First-principles data

1. CuPdF4 (space group P21/c): r2SCAN shifted to the HSE06 gap direct absorption onset at α = 1 μm⁻¹ 2.82 eV, calculated excess of the optical onset over the energy gap 0.09 eV, direct absorption onset at α = 10 μm⁻¹ 2.91 eV, direct optical absorption coefficient α at λ = 589 nm 0.00 per μm, theoretical maximum power conversion efficiency of a 0.5 μm thick solar cell from direct absorption 6.4 %
2. triclinic C6H10N6O4 (space group #2): HSE06 calculated smallest valence-to-conduction band separation at the same k-point 5.68 eV, calculated SOC-corrected band gap 5.63 eV
3. Mg4Ga3 (space group P63/m): r²SCAN calculated band gap 0.00 eV
4. Pb3SnBr8 (space group R-3m): r2SCAN+rVV10 ab-plane hole mass 2.7 m_0, effective hole mass along the crystallographic c axis 1.7 m_0
5. ZnCrO3 (space group C2/c): r2SCAN+U mean Bader atomic volume of zinc 10.1 Å³, mean Bader atomic volume of chromium 6.9 Å³, mean Bader atomic volume of oxygen 11.9 Å³
6. PtAg2Ga8 (space group C2/m): r²SCAN Pt-5d N(E_F) per eV per Pt atom 0.17, Ag-4d N(E_F) per eV per Ag atom 0.068, Ga-4s N(E_F) per eV per Ga atom 0.086, Ga-4p N(E_F) per eV per Ga atom 0.23
7. monoclinic ordered Hf0.5Zr0.5S2 (space group #12): r2SCAN+rVV10 V_zz(Hf) -1.54 ×10²¹ V/m², EFG asymmetry parameter η at the Hf site 0.55, abs(C_Q) for Hf 125 MHz, Hf NQR frequency ν_NQR (highest line) 26.0 MHz, V_zz(Zr) -0.52 ×10²¹ V/m², EFG asymmetry parameter η at the Zr site 0.03
8. Ra2NpAmO6 (space group Fm-3m): HSE06 calculated smallest valence-to-conduction band separation at the same k-point 2.59 eV